{"formula": "monoclinic LaYb3S6", "sg": "#11", "xc": "DFT-PBEsol", "mean density of states in a window of roughly ±0.4 eV centred on EF [states/eV per atom]": 3.483}
{"formula": "anticotunnite Mg2Si", "case": "tin substituting for magnesium (SnMg) (12-fold site), 1 in every 16 substituted", "xc": "hybrid DFT (HSE06)", "mean density of states in a window of roughly ±0.4 eV centred on EF [states/eV per atom]": 0.176}
{"formula": "tetragonal Mg4RhCu3", "sg": "#123", "xc": "HSE12", "mean density of states in a window of roughly ±0.4 eV centred on EF [states/eV per atom]": 0.317}
{"formula": "monoclinic Zr3C2O", "sg": "#12", "xc": "DFT (r2SCAN)", "mean density of states in a window of roughly ±0.4 eV centred on EF [states/eV per atom]": 0.255}